A B_Sb center in ordered Ga0.5Al0.5Sb (P-4m2) (alloy with ordered site occupancies) was studied in HSE06, where its d_NN(B–Ga) at q = -2 equals 2.12 angstrom and its Δr(B) from the lattice site, q = -2 equals 0.03 angstrom.